First-principles data

Ir8Cu in I4/mmm, (100) surface, 12.1 Å film
functional: BEEF-vdW
remark: doubtful: it includes the strain energy of another functional's geometry
surface energy γ: 2.9 J m-2

auricupride (AuCu3), Pd_Au, 1 in every 8 substituted
functional: r2SCAN+rVV10
remark: doubtful
ΔE_sub: -0.4 eV